Calculated properties

Compound  Functional  Interface energy [J/m²]
Ti on Cd2SeTe(110)  r²SCAN  -0.14
AlP(110) contacted by Ta₅Sb₄  r²SCAN  1.23